Relaxed structures from a DFT study of interstitial Co in Zn2SnO4 (P4122)

They can include metastable forms and reference structures, such as a clean host or a free molecule. Learned potentials proposed many of the starting structures, and made any amorphous part.

A periodic cell (CoO64Sn16Zn32, charge +3), relaxed in r2SCAN with forces of up to 0.15 eV/Å left:
113
Lattice="6.133 6.133 -8.6148 6.133 -6.133 -8.6148 -6.133 6.133 -8.6148" pbc="T T T"
Zn 4.758 6.137 -23.736
O 4.548 3.29 -21.661
O 4.553 6.04 -21.681
Zn 6.139 4.764 -21.577
O 7.67 3.227 -21.423
Zn 4.565 7.586 -20.628
O 2.927 4.593 -19.478
Sn 7.544 3.113 -19.367
O 6.158 4.595 -19.442
O 2.95 1.61 -19.25
O 9.014 1.623 -19.256
O 6.117 1.579 -19.162
O 3.075 7.833 -19.232
Zn 4.563 4.611 -18.298
O 1.603 0.099 -17.271
O 7.561 2.914 -17.264
O 1.592 2.994 -17.286
O 1.53 6.183 -17.283
O 1.587 9.043 -17.277
O 10.638 0.094 -17.179
O 7.522 0.217 -17.249
O 4.699 0.303 -17.22
Sn 3.036 1.527 -17.16
Sn 9.153 1.479 -17.189
Co 6.115 1.579 -17.194
O 4.68 2.919 -17.115
O 4.548 6.149 -17.098
Sn 3.033 7.506 -17.121
Zn 1.545 4.608 -16.102
O 6.091 1.591 -15.246
Zn 4.75 0.01 -15.07
O -0.065 1.603 -15.141
O 3.221 1.609 -15.119
O 9.315 1.623 -15.134
Sn -1.448 3.095 -15.074
Zn -1.392 6.154 -15.128
O -0.097 7.7 -15.088
O 3.183 7.703 -15.069
Sn -1.451 9.233 -15.106
O -0.063 10.715 -15.061
O 9.287 -1.566 -15.028
O 3.208 -1.539 -14.977
O 6.04 -1.542 -14.987
Sn 4.705 3.101 -15.013
O -0.089 4.615 -14.985
O 3.201 4.567 -14.954
Zn 4.761 6.155 -14.991
O 6.085 4.586 -14.935
Zn 1.543 1.587 -13.98
Zn 7.678 1.586 -13.988
Zn 1.523 7.711 -13.958
O 4.521 -2.892 -12.951
Sn 9.142 -1.409 -12.96
O 4.55 -0.022 -12.969
O -1.576 3.227 -12.993
O 4.566 3.227 -12.956
Zn 0.035 4.761 -12.951
Sn 3.045 -1.394 -12.898
Zn 6.101 -1.343 -12.891
Sn 3.07 4.729 -12.888
O 4.567 6.093 -12.896
O 7.702 -2.914 -12.81
O 1.534 -0.021 -12.841
O 7.68 -0.01 -12.843
O 1.579 3.237 -12.806
O 7.723 3.221 -12.787
Zn 6.13 4.779 -12.846
O 1.55 6.097 -12.795
O -1.556 6.073 -12.601
Zn -1.618 7.943 -11.88
Zn 4.588 1.562 -11.814
O 2.889 -1.547 -10.821
O 6.168 -1.546 -10.811
Zn 1.334 0.028 -10.755
O -3.057 4.522 -10.812
O 0.021 4.538 -10.784
O 2.916 4.603 -10.802
O 6.242 4.591 -10.756
O 6.179 -4.515 -10.662
Sn 7.557 -3.018 -10.747
Zn 7.481 -0.007 -10.75
O 2.908 1.562 -10.673
O 6.222 1.573 -10.7
O -0.044 1.701 -10.701
Sn 1.499 3.074 -10.748
Sn 7.584 3.07 -10.718
Zn 1.469 6.173 -10.737
Zn -1.463 5.848 -10.454
Zn -1.498 3.307 -10.247
Zn 4.554 -1.53 -9.689
Zn 4.595 4.591 -9.662
O 1.537 0.069 -8.664
O 1.562 2.948 -8.688
Zn 6.106 -4.741 -8.602
O 4.548 0.087 -8.572
Sn 3.042 1.446 -8.592
Zn 6.114 1.401 -8.606
O 4.489 -3.163 -8.511
Zn -0.003 1.338 -8.495
O 4.541 2.928 -8.543
O -1.571 2.798 -8.419
Zn 1.523 -1.514 -7.488
Zn -4.555 4.585 -7.542
Zn 1.473 4.619 -7.545
O 3.214 1.563 -6.511
O -0.063 1.575 -6.427
Sn -1.45 3.073 -6.387
O 3.217 -1.499 -6.345
Zn 1.562 1.574 -5.334
Sn 3.047 -1.418 -4.301
O 1.583 -0.036 -4.168
Zn -1.577 1.603 -3.185
Zn 1.331 0.063 -2.114

A periodic cell (CoO64Sn16Zn32, charge +3, atomic moments summing to 2 μB), relaxed in r2SCAN with forces of up to 0.21 eV/Å left:
113
Lattice="6.133 6.133 -8.6148 6.133 -6.133 -8.6148 -6.133 6.133 -8.6148" pbc="T T T"
Zn 4.768 6.135 -23.735
O 4.552 3.294 -21.67
O 4.556 6.04 -21.68
Zn 6.141 4.764 -21.575
O 7.672 3.229 -21.432
Zn 4.566 7.588 -20.629
O 2.922 4.594 -19.48
Sn 7.543 3.11 -19.38
O 6.156 4.59 -19.435
O 9.01 1.613 -19.259
O 2.956 1.612 -19.249
O 6.112 1.586 -19.223
O 3.077 7.84 -19.233
Zn 4.552 4.621 -18.291
O 1.616 0.101 -17.272
O 7.578 0.172 -17.253
O 7.561 2.883 -17.27
O 1.57 2.995 -17.288
O 1.532 6.188 -17.283
O 1.585 9.047 -17.275
O 10.668 0.091 -17.181
O 4.7 0.305 -17.225
Sn 3.031 1.545 -17.155
Sn 9.175 1.463 -17.191
Co 6.122 1.56 -17.195
O 4.603 2.966 -17.096
O 4.549 6.163 -17.095
Sn 3.033 7.518 -17.121
Zn 1.539 4.612 -16.104
Zn 7.649 4.609 -16.102
O 6.073 1.602 -15.179
O -0.063 1.603 -15.138
O 3.214 1.608 -15.112
O 9.312 1.617 -15.135
Sn -1.45 3.088 -15.071
Zn -1.394 6.149 -15.14
O -0.096 7.694 -15.09
O 3.185 7.71 -15.07
Sn -1.449 9.226 -15.114
O -0.059 10.71 -15.061
O 3.212 -1.53 -14.975
O 6.047 -1.535 -14.989
Zn 4.749 0.018 -15.047
Sn 4.689 3.111 -15.001
O -0.096 4.613 -14.988
Zn 4.758 6.16 -14.989
O 3.187 4.58 -14.949
O 6.079 4.587 -14.938
Zn 1.537 1.589 -13.97
Zn 7.673 1.595 -13.976
Zn 1.525 7.711 -13.962
O 4.522 -2.887 -12.951
Sn 9.148 -1.409 -12.963
O 4.548 -0.025 -12.954
O -1.581 3.228 -12.992
Zn 0.033 4.763 -12.956
Sn 3.041 -1.392 -12.897
Zn 6.104 -1.342 -12.891
O 4.558 3.231 -12.945
Sn 3.072 4.731 -12.886
O 4.566 6.096 -12.897
O 7.706 -2.911 -12.813
O 1.533 -0.021 -12.835
O 7.685 -0.01 -12.839
O 1.576 3.241 -12.803
O 7.723 3.225 -12.779
Zn 6.128 4.78 -12.846
O 1.55 6.096 -12.802
O -1.559 6.069 -12.608
Zn -1.62 7.941 -11.904
Zn 4.587 1.566 -11.809
Sn 7.555 -3.023 -10.751
O 2.889 -1.557 -10.818
O 6.17 -1.545 -10.814
Zn 1.33 0.025 -10.753
O -3.056 4.522 -10.812
O 0.027 4.549 -10.779
O 2.92 4.594 -10.801
O 6.248 4.595 -10.756
O 6.179 -4.519 -10.667
Zn 7.482 -0.004 -10.749
O 2.904 1.557 -10.672
O 6.223 1.575 -10.7
O -0.049 1.702 -10.699
Sn 1.494 3.069 -10.746
Sn 7.583 3.071 -10.712
Zn 1.472 6.165 -10.744
Zn -1.471 5.851 -10.467
Zn -1.494 3.31 -10.248
Zn 4.557 -1.539 -9.693
Zn 4.601 4.587 -9.664
O 1.538 0.058 -8.663
O 1.562 2.936 -8.684
Zn 6.119 -4.734 -8.602
O 4.551 0.079 -8.577
Sn 3.044 1.438 -8.595
Zn 6.113 1.402 -8.609
O 4.489 -3.168 -8.511
Zn 0 1.339 -8.496
O 4.54 2.924 -8.547
O -1.568 2.808 -8.418
Zn -4.551 4.588 -7.542
Zn 1.492 4.602 -7.543
O 3.212 1.558 -6.513
O -0.063 1.58 -6.427
Sn -1.449 3.08 -6.388
O 3.165 4.568 -6.416
O 3.213 -1.506 -6.35
Zn 1.562 1.574 -5.335
Sn 3.044 -1.419 -4.304
O 1.582 -0.036 -4.171
Zn -1.573 1.605 -3.19
Zn 1.338 0.065 -2.114

A periodic cell (CoO64Sn16Zn32, charge +1, atomic moments summing to 2 μB), relaxed in r2SCAN with forces of up to 0.17 eV/Å left:
113
Lattice="6.133 6.133 -8.6148 6.133 -6.133 -8.6148 -6.133 6.133 -8.6148" pbc="T T T"
Zn 4.739 6.129 -23.713
O 4.526 3.19 -21.635
Zn 6.099 4.761 -21.565
O 4.537 6.08 -21.617
O 7.668 3.189 -21.496
Zn 4.569 7.678 -20.461
O 2.92 4.557 -19.489
O 6.135 4.551 -19.474
Sn 7.492 3.038 -19.43
O 6.162 1.524 -19.336
O 2.937 1.579 -19.288
O 9.046 1.605 -19.319
O 2.928 7.692 -19.298
Zn 4.557 4.569 -18.306
O 7.702 2.941 -17.352
O 1.575 0.082 -17.275
O 7.7 0.064 -17.293
O 1.59 2.976 -17.313
O 1.571 6.174 -17.258
O 1.578 9.051 -17.313
O 4.563 0.063 -17.171
O 10.69 0.082 -17.19
Zn 6.132 1.364 -17.23
Sn 3.078 1.453 -17.215
Sn 9.186 1.452 -17.249
O 4.559 6.177 -17.161
Sn 3.073 7.566 -17.228
O 4.563 2.941 -17.111
Zn 1.535 10.711 -16.176
Zn 1.879 4.596 -15.991
O 9.326 1.579 -15.176
O 3.212 7.696 -15.158
Zn 4.754 -0.019 -15.088
O 6.101 1.524 -15.126
O -0.066 1.568 -15.145
O 3.219 1.605 -15.145
Sn -1.455 3.048 -15.052
O -0.062 4.563 -15.146
O -0.071 7.688 -15.14
Sn -1.444 9.193 -15.084
Sn 4.772 3.04 -15.032
O 6.128 4.552 -14.991
Zn 4.818 6.131 -15.047
Zn -1.41 6.15 -15.038
O -0.08 10.699 -15.046
O 3.362 4.581 -14.898
Zn 7.707 1.546 -13.99
Zn 1.554 1.577 -14.01
Zn 1.557 7.666 -14.013
O 4.535 -2.907 -13.009
Sn 3.006 -1.438 -13.004
Zn 6.11 -1.387 -12.95
O 4.541 -0.09 -12.968
O -1.539 3.214 -12.995
O 4.595 3.189 -12.967
O -1.54 6.052 -12.974
O 7.672 -2.918 -12.854
Sn 9.185 -1.44 -12.944
O 1.526 -0.054 -12.918
O 7.671 -0.08 -12.877
Sn -3.054 4.692 -12.908
Zn 0.02 4.746 -12.898
Zn 6.164 4.764 -12.901
O 1.59 6.042 -12.882
O 4.604 6.081 -12.932
O 1.594 3.225 -12.84
O 7.737 3.191 -12.83
Sn 3.125 4.695 -12.847
Zn -1.578 7.677 -11.859
Zn 4.575 1.533 -11.836
O 2.768 -1.551 -10.952
Sn 7.584 -3.084 -10.797
Zn 1.31 -0.002 -10.804
Zn 7.542 0.017 -10.814
Sn 1.433 3.054 -10.765
Sn 7.575 3.06 -10.767
O -3.196 4.548 -10.843
O 0.066 4.555 -10.81
O 2.933 4.55 -10.809
O 6.21 4.566 -10.805
Zn 1.375 6.115 -10.762
O 6.197 -4.567 -10.703
O 6.192 -1.569 -10.707
O 0.048 1.562 -10.719
O 2.919 1.562 -10.692
O 6.202 1.554 -10.706
Zn 4.251 -1.54 -9.858
Zn -1.55 4.573 -9.681
Zn 4.594 4.578 -9.675
O 1.571 0.044 -8.689
O 1.571 2.914 -8.7
Zn 6.132 -4.768 -8.616
Co 6.134 -1.521 -8.618
O 4.561 0.04 -8.591
Zn 0 1.366 -8.616
Sn 3.059 1.433 -8.621
Zn 6.132 1.438 -8.616
O 4.542 -3.157 -8.537
O -1.572 2.914 -8.535
O 4.554 2.918 -8.537
Zn 1.547 4.573 -7.554
Zn 1.575 -1.564 -7.542
O 3.203 1.56 -6.55
O -0.051 1.563 -6.515
Sn -1.435 3.055 -6.469
O 3.211 -1.576 -6.362
O -2.936 4.549 -6.427
O 3.193 4.548 -6.394
O -0.07 4.556 -6.424
Zn 1.561 1.547 -5.387
O 1.595 -0.052 -4.234
Zn -1.555 1.579 -3.224
Zn 1.393 -0.005 -2.137

A periodic cell (CoO64Sn16Zn32, charge +2, atomic moments summing to 2.9 μB), relaxed in r2SCAN with forces of up to 0.20 eV/Å left:
113
Lattice="6.133 6.133 -8.6148 6.133 -6.133 -8.6148 -6.133 6.133 -8.6148" pbc="T T T"
Zn 4.769 6.136 -23.736
O 4.546 3.292 -21.666
O 4.559 6.039 -21.672
Zn 6.142 4.756 -21.56
O 7.675 3.232 -21.425
Zn 4.569 7.587 -20.62
O 2.917 4.599 -19.481
Sn 7.543 3.101 -19.359
O 6.153 4.591 -19.426
O 2.936 1.62 -19.264
O 6.137 1.571 -19.3
O 9.039 1.621 -19.273
O 3.072 7.838 -19.229
Zn 4.545 4.603 -18.278
O 1.563 0.108 -17.276
O 7.667 0.111 -17.278
O 1.546 2.986 -17.293
O 7.691 2.963 -17.289
O 1.531 6.186 -17.281
O 1.58 9.046 -17.278
O 10.681 0.099 -17.175
O 4.553 0.205 -17.21
Sn 3.021 1.526 -17.157
Co 6.129 1.518 -17.16
Sn 9.172 1.47 -17.194
O 4.527 2.99 -17.087
O 4.548 6.169 -17.102
Sn 3.032 7.517 -17.118
Zn 1.548 4.597 -16.107
Zn 4.736 0.023 -15.081
O -0.067 1.602 -15.114
O 3.19 1.609 -15.103
O 6.059 1.605 -15.103
O 9.321 1.623 -15.127
Sn -1.445 3.09 -15.062
Zn -1.389 6.147 -15.132
O -0.096 7.695 -15.087
O 3.182 7.711 -15.069
Sn -1.446 9.23 -15.105
O -0.054 10.708 -15.053
O 3.198 -1.543 -14.969
O 6.048 -1.534 -15
Sn 4.687 3.103 -15.019
O -0.086 4.614 -14.98
O 6.085 4.589 -14.955
Zn 4.763 6.154 -14.999
O 3.187 4.588 -14.946
Zn 1.538 1.587 -13.962
Zn 7.667 1.596 -13.976
Zn 1.525 7.712 -13.949
O 4.529 -2.885 -12.96
Sn 9.149 -1.409 -12.961
O 4.541 -0.028 -12.962
O -1.58 3.225 -12.982
O 4.555 3.237 -12.951
Sn 3.04 -1.396 -12.897
Zn 6.103 -1.33 -12.906
Sn 3.073 4.729 -12.889
Zn 0.033 4.772 -12.946
Zn 6.127 4.773 -12.865
O 4.569 6.097 -12.908
O 7.7 -2.905 -12.82
O 1.529 -0.021 -12.825
O 7.691 -0.009 -12.834
O 1.572 3.242 -12.8
O 7.723 3.229 -12.782
O 1.558 6.092 -12.802
O -1.565 6.065 -12.603
Zn -1.599 7.945 -11.884
Zn 4.581 1.566 -11.826
Sn 7.551 -3.022 -10.754
O 2.896 -1.547 -10.827
O 6.166 -1.542 -10.82
O -3.071 4.517 -10.816
O 0.021 4.542 -10.784
O 2.93 4.587 -10.811
O 6.236 4.592 -10.767
O 6.178 -4.517 -10.688
Zn 1.333 0.016 -10.743
Zn 7.48 -0.005 -10.749
O 2.907 1.564 -10.67
O 6.218 1.576 -10.703
O -0.044 1.701 -10.695
Sn 1.496 3.077 -10.747
Sn 7.579 3.076 -10.718
Zn 1.477 6.181 -10.731
Zn -1.456 5.87 -10.442
Zn -1.501 3.33 -10.242
Zn 4.552 -1.549 -9.692
Zn 4.595 4.603 -9.66
O 1.542 0.071 -8.658
O 1.566 2.929 -8.688
Zn 6.111 -4.715 -8.604
O 4.554 0.078 -8.575
Sn 3.049 1.441 -8.594
Zn 6.114 1.402 -8.61
O 4.529 -3.172 -8.503
Zn 0 1.34 -8.498
O 4.545 2.928 -8.542
O -1.572 2.806 -8.421
Zn -4.551 4.602 -7.551
Zn 1.505 4.607 -7.554
Zn 1.539 -1.538 -7.504
O 3.216 1.561 -6.512
O -0.064 1.584 -6.431
Sn -1.45 3.088 -6.394
O 3.17 4.564 -6.41
O 3.227 -1.496 -6.341
Zn 1.56 1.578 -5.336
Sn 3.045 -1.418 -4.298
O 1.577 -0.036 -4.179
Zn -1.571 1.607 -3.202
Zn 1.33 0.064 -2.114

A periodic cell (CoO64Sn16Zn32, charge +4, atomic moments summing to 1 μB), relaxed in r2SCAN with forces of up to 0.31 eV/Å left:
113
Lattice="6.133 6.133 -8.6148 6.133 -6.133 -8.6148 -6.133 6.133 -8.6148" pbc="T T T"
Zn 4.764 6.135 -23.735
O 4.55 3.294 -21.661
O 4.553 6.041 -21.683
Zn 6.139 4.764 -21.58
O 7.669 3.224 -21.423
Zn 4.567 7.588 -20.632
O 2.925 4.589 -19.481
Sn 7.558 3.123 -19.381
O 6.162 4.586 -19.438
O 2.956 1.608 -19.244
O 9.003 1.615 -19.25
O 3.076 7.832 -19.235
O 6.113 1.59 -19.11
Zn 4.561 4.634 -18.313
O 1.612 0.09 -17.27
O 7.539 2.889 -17.259
O 1.597 2.999 -17.283
O 1.531 6.187 -17.288
O 1.588 9.043 -17.277
O 10.641 0.086 -17.181
O 7.508 0.234 -17.239
O 4.724 0.321 -17.233
Sn 3.018 1.531 -17.163
Sn 9.178 1.476 -17.189
Co 6.12 1.568 -17.175
O 4.695 2.903 -17.113
O 4.548 6.144 -17.089
Sn 3.034 7.509 -17.121
Zn 1.533 4.623 -16.106
O 6.108 1.595 -15.299
Zn -1.391 6.154 -15.15
O -0.058 1.604 -15.146
O 3.252 1.58 -15.124
O 9.317 1.624 -15.141
Sn -1.438 3.097 -15.069
O -0.097 7.697 -15.088
O 3.187 7.7 -15.068
Sn -1.45 9.227 -15.108
O -0.066 10.714 -15.059
O 9.289 -1.562 -15.032
O 3.205 -1.536 -14.975
O 6.026 -1.512 -15
Zn 4.703 -0.004 -15.043
Sn 4.684 3.116 -14.999
O -0.091 4.621 -14.983
O 3.19 4.563 -14.955
Zn 4.761 6.163 -14.987
O 6.084 4.571 -14.941
Zn 1.538 1.585 -13.971
Zn 7.707 1.593 -13.974
Zn 1.523 7.711 -13.968
O 4.523 -2.887 -12.953
Sn 9.144 -1.408 -12.964
O 4.549 -0.02 -12.966
O -1.576 3.233 -12.991
O 4.564 3.22 -12.957
Zn 0.034 4.766 -12.954
Sn 3.044 -1.394 -12.893
Zn 6.1 -1.346 -12.885
O 7.677 -0.007 -12.85
Sn 3.066 4.728 -12.884
O 4.565 6.09 -12.901
O 7.696 -2.907 -12.81
O 1.534 -0.022 -12.837
O 1.58 3.238 -12.808
O 7.722 3.222 -12.789
Zn 6.13 4.777 -12.841
O 1.549 6.102 -12.794
O -1.554 6.077 -12.58
Zn -1.638 7.945 -11.896
Zn 4.586 1.56 -11.801
O 2.895 -1.552 -10.814
O 6.17 -1.545 -10.813
Zn 1.334 0.033 -10.757
Zn 7.479 -0.002 -10.75
O -3.058 4.516 -10.814
O 0.029 4.553 -10.773
O 2.915 4.606 -10.797
O 6.243 4.589 -10.76
O 6.177 -4.519 -10.657
Sn 7.551 -3.019 -10.747
O 2.901 1.562 -10.673
O 6.222 1.573 -10.702
O -0.048 1.704 -10.7
Sn 1.496 3.072 -10.75
Sn 7.582 3.065 -10.715
Zn 1.476 6.159 -10.746
Zn -1.481 5.831 -10.473
Zn -1.495 3.295 -10.252
Zn 4.563 -1.524 -9.688
Zn 4.601 4.578 -9.663
O 1.534 0.068 -8.668
O 1.564 2.949 -8.689
Zn 6.11 -4.746 -8.603
O 4.549 0.089 -8.579
Sn 3.043 1.445 -8.594
Zn 6.115 1.409 -8.608
O 4.487 -3.161 -8.512
Zn -0.004 1.341 -8.496
O 4.539 2.926 -8.542
O -1.568 2.8 -8.42
Zn 1.527 -1.495 -7.482
Zn -4.562 4.573 -7.538
Zn 1.481 4.595 -7.531
O 3.212 1.561 -6.51
O -0.06 1.584 -6.426
Sn -1.455 3.073 -6.39
O 3.219 -1.5 -6.349
Zn 1.565 1.576 -5.333
Sn 3.047 -1.418 -4.305
O 1.583 -0.036 -4.17
Zn -1.573 1.603 -3.191
Zn 1.326 0.058 -2.116

A periodic cell (CoO64Sn16Zn32, charge +4, atomic moments summing to 2.9 μB), relaxed in r2SCAN with forces of up to 0.16 eV/Å left:
113
Lattice="6.133 6.133 -8.6148 6.133 -6.133 -8.6148 -6.133 6.133 -8.6148" pbc="T T T"
Zn 4.759 6.137 -23.733
O 4.545 3.301 -21.675
O 4.552 6.049 -21.681
Zn 6.134 4.77 -21.587
O 7.669 3.233 -21.441
Zn 4.563 7.593 -20.625
O 2.925 4.584 -19.478
Sn 7.524 3.107 -19.396
O 6.152 4.592 -19.438
O 8.992 1.605 -19.257
O 2.968 1.599 -19.244
O 6.108 1.582 -19.238
O 3.077 7.84 -19.226
Zn 4.553 4.628 -18.302
O 1.624 0.093 -17.268
O 4.735 0.311 -17.251
O 7.536 2.866 -17.261
O 1.591 2.992 -17.283
O 1.533 6.188 -17.282
O 1.593 9.047 -17.27
O 10.656 0.085 -17.184
O 7.525 0.211 -17.218
Sn 3.029 1.537 -17.16
Sn 9.19 1.47 -17.199
Co 6.135 1.537 -17.147
O 4.668 2.918 -17.105
O 4.552 6.15 -17.088
Sn 3.035 7.508 -17.119
Zn 1.538 4.621 -16.105
O 6.093 1.594 -15.183
Zn -1.392 6.153 -15.151
O -0.058 1.602 -15.146
O 3.257 1.575 -15.115
O 9.31 1.617 -15.145
Sn -1.445 3.09 -15.078
O -0.1 7.701 -15.095
O 3.19 7.706 -15.068
Sn -1.451 9.231 -15.12
O -0.068 10.719 -15.069
O 9.288 -1.561 -15.031
O 3.212 -1.529 -14.966
O 6.022 -1.503 -14.994
Zn 4.708 0.015 -14.998
Sn 4.696 3.117 -14.99
O -0.096 4.614 -14.998
O 3.192 4.555 -14.953
Zn 4.762 6.165 -14.986
O 6.086 4.579 -14.937
Zn 1.534 1.581 -13.965
Zn 1.522 7.716 -13.977
Zn 7.703 1.591 -13.95
Sn 9.144 -1.401 -12.96
O -1.577 3.229 -13
Zn 0.036 4.759 -12.972
O 4.524 -2.885 -12.947
Sn 3.04 -1.393 -12.884
Zn 6.102 -1.344 -12.874
O 4.546 -0.023 -12.934
O 4.557 3.23 -12.942
Sn 3.067 4.737 -12.887
O 4.568 6.094 -12.902
O 7.699 -2.909 -12.814
O 1.531 -0.022 -12.83
O 7.679 -0.009 -12.83
O 1.579 3.238 -12.81
O 7.722 3.224 -12.78
Zn 6.129 4.78 -12.834
O 1.549 6.098 -12.82
O -1.558 6.067 -12.621
Zn -1.622 7.938 -11.927
Zn 4.59 1.571 -11.789
O 2.878 -1.574 -10.81
O 6.173 -1.548 -10.805
Zn 1.325 0.029 -10.753
O -3.049 4.524 -10.816
O 0.037 4.568 -10.776
O 2.909 4.61 -10.8
O 6.249 4.593 -10.753
Zn 1.463 6.17 -10.773
O 6.183 -4.521 -10.659
Sn 7.557 -3.021 -10.749
Zn 7.484 -0.003 -10.738
O 2.896 1.563 -10.671
O 6.228 1.579 -10.695
O -0.054 1.716 -10.696
Sn 1.491 3.076 -10.749
Sn 7.588 3.072 -10.709
Zn -1.483 5.849 -10.508
Zn -1.488 3.311 -10.244
Zn 4.557 -1.526 -9.695
Zn 4.598 4.578 -9.67
O 1.532 0.064 -8.668
O 1.559 2.943 -8.685
Zn 6.121 -4.745 -8.602
O 4.549 0.085 -8.581
Sn 3.042 1.439 -8.595
Zn 6.116 1.406 -8.609
O 4.536 2.925 -8.552
O 4.489 -3.164 -8.521
Zn -0.003 1.344 -8.494
O -1.57 2.806 -8.416
Zn 1.524 -1.493 -7.481
Zn -4.554 4.578 -7.533
Zn 1.482 4.576 -7.523
O 3.212 1.564 -6.516
O 3.214 -1.51 -6.358
O -0.061 1.59 -6.426
Sn -1.451 3.08 -6.387
Zn 1.565 1.572 -5.335
Sn 3.043 -1.42 -4.312
O 1.581 -0.036 -4.171
Zn -1.566 1.603 -3.195
Zn 1.339 0.058 -2.117

A periodic cell (CoO64Sn16Zn32, charge +5, atomic moments summing to 1.9 μB), relaxed in r2SCAN with forces of up to 0.28 eV/Å left:
113
Lattice="6.133 6.133 -8.6148 6.133 -6.133 -8.6148 -6.133 6.133 -8.6148" pbc="T T T"
Zn 4.744 6.141 -23.734
O 4.544 3.302 -21.658
O 4.547 6.041 -21.68
Zn 6.124 4.757 -21.582
O 7.654 3.226 -21.427
Zn 4.561 7.593 -20.634
O 2.914 4.594 -19.482
Sn 7.554 3.11 -19.379
O 6.163 4.588 -19.449
O 8.994 1.611 -19.254
O 2.943 1.608 -19.246
O 3.061 7.825 -19.235
O 6.102 1.593 -19.109
Zn 4.56 4.628 -18.324
O 1.601 0.088 -17.277
O 7.531 2.89 -17.259
O 1.585 3.005 -17.286
O 1.51 6.188 -17.291
O 1.57 9.037 -17.277
O 10.635 0.081 -17.177
O 7.497 0.24 -17.242
O 4.713 0.324 -17.238
Sn 3.006 1.535 -17.161
Sn 9.172 1.476 -17.196
Co 6.109 1.569 -17.176
O 4.683 2.906 -17.12
O 4.549 6.145 -17.097
Sn 3.023 7.505 -17.13
Zn 1.526 4.617 -16.101
O 6.104 1.599 -15.303
Zn 4.693 -0.001 -15.053
O -0.066 1.602 -15.147
O 3.244 1.574 -15.125
O 9.314 1.624 -15.147
Sn -1.447 3.095 -15.071
Zn -1.4 6.155 -15.148
O -0.106 7.702 -15.101
O 3.178 7.695 -15.078
Sn -1.466 9.234 -15.109
O -0.078 10.718 -15.056
O 3.198 -1.542 -14.983
O 6.013 -1.515 -14.999
Sn 4.672 3.109 -15.009
O -0.101 4.627 -14.986
O 3.187 4.567 -14.961
Zn 4.749 6.161 -14.987
O 6.073 4.573 -14.941
Zn 1.531 1.583 -13.979
Zn 7.705 1.593 -13.983
Zn 1.514 7.707 -13.971
O 4.518 -2.896 -12.95
Sn 9.131 -1.4 -12.966
O 4.545 -0.03 -12.963
O -1.581 3.24 -12.992
O 4.558 3.219 -12.962
Zn 0.026 4.765 -12.956
Sn 3.04 -1.412 -12.904
Zn 6.091 -1.361 -12.896
O 7.659 -0.007 -12.854
Sn 3.057 4.728 -12.889
O 4.562 6.085 -12.905
O 7.685 -2.9 -12.817
O 1.523 -0.035 -12.846
O 1.572 3.234 -12.814
O 7.71 3.224 -12.8
Zn 6.125 4.773 -12.847
O 1.54 6.101 -12.802
O -1.561 6.08 -12.582
Zn -1.655 7.944 -11.898
Zn 4.579 1.56 -11.806
O 2.884 -1.547 -10.82
O 6.16 -1.538 -10.824
Zn 1.332 0.035 -10.762
Zn 7.476 0 -10.759
Sn 1.482 3.076 -10.757
O -3.065 4.51 -10.813
O 0.026 4.558 -10.776
O 2.907 4.598 -10.802
O 6.235 4.587 -10.767
Zn 1.473 6.161 -10.752
O 6.17 -4.518 -10.656
Sn 7.542 -3.022 -10.747
O 2.89 1.554 -10.675
O 6.213 1.572 -10.701
O -0.058 1.704 -10.695
Sn 7.577 3.068 -10.73
Zn -1.488 5.834 -10.477
Zn -1.5 3.301 -10.26
Zn 4.557 -1.527 -9.696
Zn 4.591 4.587 -9.673
O 1.518 0.073 -8.665
O 1.548 2.948 -8.687
Zn 6.1 -4.745 -8.602
O 4.545 0.098 -8.587
Zn 6.106 1.423 -8.612
Sn 3.03 1.459 -8.595
O 4.478 -3.154 -8.513
Zn -0.011 1.352 -8.503
O 4.539 2.924 -8.549
O -1.569 2.786 -8.425
Zn 1.52 -1.502 -7.476
Zn -4.574 4.582 -7.539
Zn 1.465 4.605 -7.536
O 3.202 1.562 -6.514
O 3.215 -1.492 -6.354
O -0.071 1.58 -6.438
Sn -1.465 3.072 -6.386
O 3.142 4.571 -6.419
Zn 1.547 1.572 -5.334
Sn 3.039 -1.414 -4.306
O 1.573 -0.036 -4.172
Zn -1.577 1.591 -3.185
Zn 1.319 0.058 -2.119
